Computed values

MACE-MPA-0 (machine-learned potential) gives the (010) surface of tellurium dioxide (TeO2) (Fdd2) (t_film = 7.9 Å) a surface energy of 0.5 J/m².
DFT (PBEsol) gives the (11-20) surface of HfTiN (P3m1) (t_film = 9.3 Å) a surface energy of 2.4 J/m².
DFT (r2SCAN) predicts that the (110) surface of RuPtP (F-43m) (t_film = 3.9 Å) has a surface energy of 1.9 J/m².
hybrid DFT (HSE06) gives the (010) surface of Cs2PdS2 (Immm) (t_film = 11.0 Å) a surface energy of 0.5 J/m².
DFT (PBEsol) gives the (110) surface of RuFeIrSi (F-43m) (t_film = 4.2 Å) a surface energy of 2.3 J/m².
hybrid DFT (HSE06) predicts that the (110) surface of Ba2AuP (Fm-3m) (8.3 Å film) has a surface energy of 0.5 J/m².
DFT (r2SCAN) predicts that the (100) surface of SrNi2Ga2 (P4/nmm) (t_film = 8.4 Å) has a surface energy of 1.1 J/m².
DFT (PBEsol) gives the (11-20) surface of Rh2Sn3 (P63/mmc) (6.3 Å film) a surface energy of 1.2 J/m².